Q: What does HSE give for an As_2O≡Ga• centre near the interface of Al2O3 on cation-terminated In0.5Ga0.5As(001) (0.5 Å into the In0.5Ga0.5As from interface 1, the upper cation-terminated (001) face of In0.5Ga0.5As against Al2O3, total charge 0, reaction: among the atoms of Ga• + NH3, a step that breaks N-H and forms Ga-H and Al-O) (remark: one path at one site in one model; an end point may not be fully relaxed; not checked against measurements)?
A: The initial-state energy relative to the isolated neutral dangling bond and gas-phase NH3 is -0.22 eV.